We ran DFT (r2SCAN) on Pt2IBr3 (P1) (-2% biaxial strain in the (001) plane) and found that its longest center-to-vertex distance in the I coordination polyhedron is 2.617 Å and its strain perpendicular to the (001) plane is 2.409 %.

When monoclinic CaI4Sr (P2/m, no. 10) ((100)-plane biaxial strain: -2%) is calculated with HSE06+D3, the longest center-to-vertex distance in the I coordination polyhedron is 3.258 Å and the strain perpendicular to the (100) plane is 1.637 %.

We ran DFT (r2SCAN) on monoclinic Br4HfI2Rb2 (C2/m, no. 12) (uniaxial [010] strain of +2.4%) and found that its longest center-to-vertex distance in the I coordination polyhedron is 2.868 Å and its average Poisson strain is -0.628 %.